First-principles data

At the DFT (r2SCAN) level, the rhombohedral Fe9Zn (0001) surface (No. 166) shows a work function of 4.34 eV.
According to DFT (r2SCAN), the triclinic Co4Si (001) surface (No. 2) has a work function of 4.94 eV.
At the DFT (r2SCAN) level, the orthorhombic Mo2CS2 (010) surface (No. 63) shows a work function of 5.10 eV.
According to DFT (r2SCAN), the hexagonal SrCu2Si (10-13) surface (No. 194) has a work function of 3.28 eV.
According to r²SCAN+rVV10, the (01-18) surface of SnNbS2 (R-3m) has a work function of 4.74 eV.
At the DFT (r2SCAN) level, the cubic Ir2FeAl (110) surface (No. 225) shows a work function of 5.03 eV.
According to DFT-PBEsol, the monoclinic MgIn3As3Te (001) surface (No. 12) has a work function of 6.33 eV.
At the DFT (r2SCAN) level, the orthorhombic ZrRuTe (013) surface (No. 62) shows a work function of 3.77 eV.
According to DFT-PBEsol, the monoclinic Ti5Ga2 (30-1) surface (No. 11) has a work function of 4.09 eV.
According to DFT (r2SCAN), the hexagonal manganese arsenide (10-13) surface (No. 194) has a work function of 4.48 eV.
According to DFT (r2SCAN), the fluorite-type copper dialuminide (110) surface has a work function of 4.61 eV.
At the DFT (r2SCAN) level, the cubic Hf2ReIr (110) surface (No. 225) shows a work function of 4.53 eV.